DFT results

ScTlSe2 (R-3m), (11-20) surface, 3.9 Å film | DFT-PBEsol | mean distance to the nearest neighbour: 2.698 Å | distance between the film's outermost nuclei: 2.195 Å | shortest distance between two atoms: 2.556 Å
ZrOs2 (P63/mmc), (10-10)-oriented surface, thickness t = 9.0 Å | DFT-r2SCAN | mean distance to the nearest neighbour: 2.632 Å | distance between the film's outermost nuclei: 7.588 Å | shortest distance between two atoms: 2.396 Å
tungsten(IV) oxide (P63/mmc), freestanding sheet, N = 4 layers | rev-vdW-DF2 | mean distance to the nearest neighbour: 2.051 Å | height between the outermost atoms: 17.65 Å | mean spacing of the layers: 5.056 Å
NbMo (Cmmm), (010)-oriented surface, thickness t = 4.6 Å | DFT-PBE | mean distance to the nearest neighbour: 2.664 Å | distance between the film's outermost nuclei: 2.297 Å | shortest distance between two atoms: 2.541 Å
AgAu (P4/mmm), (101)-oriented surface, thickness t = 11.7 Å | DFT-PBEsol | mean distance to the nearest neighbour: 2.854 Å | distance between the film's outermost nuclei: 9.403 Å | shortest distance between two atoms: 2.854 Å
ordered NiGe0.5Si0.5 (Pmc21), (010)-oriented surface, thickness t = 17.2 Å | DFT-PBE | mean distance to the nearest neighbour: 2.311 Å | distance between the film's outermost nuclei: 15.82 Å | shortest distance between two atoms: 2.231 Å
BiSb3Se3Te3 (Cm), freestanding sheet, N = 2 layers | PBE+D3(BJ) | mean distance to the nearest neighbour: 2.885 Å | height between the outermost atoms: 17.55 Å | mean spacing of the layers: 9.944 Å
simple cubic germanium (Pm-3m), (111)-oriented surface, thickness t = 6.2 Å | DFT-PBEsol (remark: doubtful) | mean distance to the nearest neighbour: 2.460 Å | shortest distance between two atoms: 2.460 Å
theta-aluminium oxide, (001)-oriented surface, thickness t = 21.9 Å | DFT-PBEsol | mean distance to the nearest neighbour: 1.778 Å | distance between the film's outermost nuclei: 20.82 Å | shortest distance between two atoms: 1.707 Å
Cd3SSeTe (Imm2), (100)-oriented surface, thickness t = 6.6 Å | DFT-PBE | mean distance to the nearest neighbour: 2.623 Å | distance between the film's outermost nuclei: 5.094 Å | shortest distance between two atoms: 2.531 Å
Ta2Nb4C3 (C2/m), (110)-oriented surface, thickness t = 8.9 Å | DFT (LDA) | mean distance to the nearest neighbour: 2.107 Å | distance between the film's outermost nuclei: 7.822 Å | shortest distance between two atoms: 2.038 Å
tungsten(IV) sulfide (P63/mmc), freestanding sheet, N = 3 layers | PBE+D3(BJ) | mean distance to the nearest neighbour: 2.409 Å | height between the outermost atoms: 15.32 Å | mean spacing of the layers: 6.085 Å